Calculated properties

Compound & System & Functional & Remark & Mean ICOHP of the intact back bonds to Al before the modification (surface O bonded to 1 H of the added atoms) [eV] & Mean ICOHP of the intact back bonds to Al after the modification (surface O bonded to 1 H of the added atoms) [eV] \\
\hline
hydroxylated α-Al2O3(1-102), with 4.1 terminal OH and 4.1 bridging OH per nm², after adsorbing 6.6 HF per nm² & 1.22 nm² cell & r²SCAN+rVV10 & a rebuilt layer, which a real surface needn't reach; from a provisional projection; the starting surface has a lower form & -5.54 & -3.97 \\